[HISS] oxygen vacancy near the HfSiO4/Si(001) interface, 4.4 Å into the amorphous HfSiO4 from interface 2, the lower (001) face of Si against HfSiO4, at a site bonded to 1 Hf + 2 Si, Fermi level at the VBM of Si, against O2 molecules (remark: one site in one model; includes a wider rearrangement of the stack; not converged with the cell's size; not checked against measurements): formation energy (charge 0) = 5.37 eV
[r2SCAN+rVV10//rev-vdW-DF2] COOH adsorbed on Ru(10-15) precovered with 2.4 Me-amd per nm², 1.69 nm² cell, Me-amd: N,N'-dimethylacetamidinate (remark: the same calculation in rev-vdW-DF2 missed its lab check on clean surfaces): formation energy (against H2O(g), CH4(g) and H2(g)) = 0.81 eV
[HISS] interstitial C near the interface of SiO2 on the polar faces of 4H-SiC (model 3), 5.4 Å into the 4H-SiC from interface 2, the C face, (000-1), of 4H-SiC against SiO2, bonded to 1 C + 2 Si at charge +2, bonded to 4 Si at charge -2, Fermi level at the VBM of 4H-SiC, against graphite (remark: one site in one model; not checked against measurements): formation energy (charge +2) = 3.86 eV, formation energy (charge +1) = 4.77 eV, formation energy (charge 0) = 6.47 eV, formation energy (charge -1) = 9.61 eV
[RPBE//rev-vdW-DF2] Al(N(CH3)2)(EtCp) adsorbed on Al-terminated Ni2Al3(10-11) (remark: the same calculation in rev-vdW-DF2 missed its lab check): formation energy (against Al(s), CH4(g), NH3(g) and H2(g)) = 9.42 eV
[optB88-vdW//rev-vdW-DF2] Zr(CH3NCH2)(N(CH3)2)2Cp adsorbed on Al-terminated D023-ZrAl3(110) (remark: the same calculation in rev-vdW-DF2 missed its lab check): formation energy (against Zr(s), CH4(g), NH3(g) and H2(g)) = 6.75 eV
[RPBE//rev-vdW-DF2] HCOO adsorbed on Mo(321) in the presence of 1.2 preadsorbed ethylbenzene molecules per nm², 1.67 nm² cell, PhEt: ethylbenzene (remark: the same calculation in rev-vdW-DF2 missed its lab check on clean surfaces): formation energy (against H2O(g), CH4(g) and H2(g)) = 0.29 eV
[r2SCAN+rVV10//rev-vdW-DF2] CHCHCCHCHCHC/Rh(100) adsorption system (remark: the same calculation in rev-vdW-DF2 missed its lab check): formation energy (against CH4(g) and H2(g)) = 6.28 eV
[RPBE//rev-vdW-DF2] SiH2SiH2 on the Si-terminated (110) surface of Mo3Si precovered with 4.4 Cl/nm², simulation cell of 1.35 nm² in the surface plane (remark: the same calculation in rev-vdW-DF2 missed its lab check on clean surfaces): formation energy (against SiH4(g) and H2(g)) = -1.22 eV, change in adsorption energy from the clean surface (positive if weaker) = -0.14 eV
[optB88-vdW//rev-vdW-DF2] incoming C atom adsorbed on Ir(211) with 5.5 O per nm² already on the surface, simulation cell of 1.09 nm² in the surface plane (remark: the same calculation in rev-vdW-DF2 missed its lab check on clean surfaces): formation energy (against CH4(g) and H2(g)) = 1.58 eV, change in adsorption energy from the clean surface (positive if weaker) = 0.26 eV
[HISS] an O vacancy holding one H in amorphous In-Sn oxide (In:Sn = 5:1), mean over sites, Fermi level at the conduction band minimum, against ½O2 and ½H2 (remark: a learned potential made the glass; not checked against measurements; some of its traps are shallow in r2SCAN, and may ionise in a larger cell; at some sites another trap is over 1 eV lower): formation energy (charge -1) = 5.04 eV
[optB88-vdW//rev-vdW-DF2] W(cyclo[CCHCHCHCHCH]) adsorbed on Si-terminated tetragonal WSi2(112) precovered with 14.5 Si per nm², 1.24 nm² cell (remark: the same calculation in rev-vdW-DF2 missed its lab check on clean surfaces; the surface itself rearranges; the layer rearranges into a higher form than its reference, and a lower one may exist; the search may have missed a lower arrangement of the layer): formation energy (against W(s), CH4(g) and H2(g)) = 6.39 eV, change in adsorption energy from the clean surface (positive if weaker) = 0.98 eV
[DFT-r2SCAN] interstitial O in amorphous In-Ga oxide (In:Ga = 2:1), at a site where it rests at charge 0 as a peroxide ion, with O bonded to Ga at 2.14 Å, In at 2.24 Å, In at 2.44 Å, and O bonded to Ga at 2.05 Å, In at 2.23 Å, In at 2.40 Å, In at 2.63 Å, Fermi level at the conduction band minimum, against ½O2 (remark: a learned potential made the glass; not checked against measurements, and a related check on crystals missed; one site in one model): formation energy (charge -2) = -1.05 eV
[r2SCAN+rVV10//rev-vdW-DF2] AlH2(N(CH3)3)/RuAl(110) (Al/Ru termination) (remark: the same calculation in rev-vdW-DF2 missed its lab check; the slab's lower magnetic state isn't used): formation energy (against Al(s), CH4(g), NH3(g) and H2(g)) = -0.92 eV
[r2SCAN+rVV10//rev-vdW-DF2] CH2CHCH2 on the Si-terminated RhSi(011) surface (MnP type, axes b < a < c) with a precoverage of 10.1 Si per nm², simulation cell of 1.58 nm² in the surface plane (remark: the same calculation in rev-vdW-DF2 missed its lab check on clean surfaces; the surface itself rearranges; an adsorbed state may be short-lived; the search may have missed a lower arrangement of the layer): formation energy (against CH4(g) and H2(g)) = 1.97 eV, change in adsorption energy from the clean surface (positive if weaker) = -0.41 eV
[r2SCAN+rVV10] interstitial H near the interface of amorphous Al2O3 on SnO(001), 0.0 Å into the SnO from interface 1, bonded to 1 O at charge +1, bonded to 1 Sn at charge -1, Fermi level at the VBM of SnO, against H2 molecules (remark: one site in one model; includes a wider rearrangement of the stack; not checked against measurements): formation energy (charge +1) = 0.52 eV
[DFT-HSE06] Ga vacancy near the interface of SiO2 on the polar faces of GaN, d = 6.0 Å into GaN from interface 1, the (0001) (Ga-polar) face of GaN against SiO2, 4-fold N coordination, Fermi level at the GaN valence-band maximum, vs. α-Ga (remark: one site in one model; a hybrid's energy for a metal is a doubtful reference; not checked against measurements): formation energy (charge 0) = 7.81 eV, formation energy (charge -1) = 9.21 eV